{"formula": "pristine RuAl(110)", "case": "surface Ru atom (bonded to 6 Al and 4 Ru, and to N of the adsorbate; 0.3 Å above the adsorbate-free surface's top heavy atom) beside intact adsorbed NO, at a coverage of 1.00/nm²", "xc": "PBEsol ΔSCF on r2SCAN+rVV10 geometries", "remark": "its lab check passed, but had no case like this; at best metastable, as a reacted form is lower", "Ru 3d5/2 CLS relative to the substrate component [eV]": 1.15}